At the rev-vdW-DF2 level, HfPtTe₈Zr₂ (P2/m) shows a mean atomic volume of 28.8 A^3/atom.
At the DFT-r2SCAN level, N₄Ta₂Ti₃ (C2/m) (4 GPa) shows a K_0 of 301 GPa.
According to DFT (LDA), NbS₂ (P6̄m2) has a density of states within about 0.4 eV of the Fermi energy of 0.720 states/eV per atom.
According to DFT-PBEsol, Br₆GaK (P1) (uniaxial [001] strain of -3%, laterally clamped) has a calculated E_g of 2.12 eV.
At the DFT-r2SCAN level, Ge₂SSn₂Te₃ (P4mm) (remark: doubtful: the gap is so narrow that the bands may be inverted) shows a harmonic average of the effective mass of holes over crystal directions of 0.095 m_e.
According to DFT-PBEsol, Cu₂DyPb₂ (I4/mmm) has a net magnetic moment μ of 0.91 Bohr magnetons per atom.
At the DFT-HSE06 level, InO₉W₃ (P6mm) (remark: doubtful: it includes the strain energy of another functional's geometry) shows an E_f of -1.97 eV/atom.
At the DFT-PBEsol level, GaZn₂Zr (I4/mmm) shows an E_f of -0.26 eV/atom.
At the DFT-r2SCAN level, C₄H₅F₂NO₂ (P2₁/c) shows a calculated lowest direct band-gap energy E_dir of 6.107 eV.
According to evGW@r2SCAN, Li₂Se₂Sr (I4₁/amd) has a calculated E_g of 4.39 eV.
According to DFT-PBEsol, NaPbLaBr6 (P3) has an isotropic shear modulus μ (Hill approximation) of 15.26 GPa, a Hill Young's modulus E_H of 40.02 GPa, a second-order elastic constant C11 of 51.50 GPa, a second-order elastic constant C12 of 23.54 GPa and a second-order elastic constant C13 of 29.74 GPa.
According to CHGNet 0.3.0 (machine-learned potential), Nb3Ni4 (I4/mmm) (-1.5% biaxial strain in the (110) plane) has a strain energy per atom of 4.943 meV atom⁻¹ and a mean biaxial stress (tension positive) of -3.839 GPa.